Simulation summary

Crystal  Symmetry  System  Method  Remark  Result
Hf$_{3}$Nb$_{4}$C$_{3}$N$_{4}$  Cm, no. 8  [010] axis strained uniaxially by -1%  SevenNet-l3i5 (machine-learned potential)  -  energy relative to the unstrained structure 1.103 meV/atom; tension-positive uniaxial stress -3.038 GPa
GaAlO$_{3}$  R-3, no. 148  [0001] axis strained uniaxially by -1.2%  PET-OMAD-S (machine-learned potential)  -  energy relative to the unstrained structure 1.405 meV/atom; tension-positive uniaxial stress -4.135 GPa
AgAl  R-3m, no. 166  biaxial ε$_{∥}$ = -1.2%, (0001) plane  EAM (force field)  doubtful: it relaxed to a cell whose proportions differ from the given one's by over 8%  energy relative to the unstrained structure 2.784 meV/atom; average in-plane stress (tensile positive) -2.300 GPa
3C-SiC  F-43m, no. 216  biaxial ε$_{∥}$ = +1%, (111) plane  DFT (PBEsol)  -  energy relative to the unstrained structure 3.689 meV/atom; average in-plane stress (tensile positive) 5.676 GPa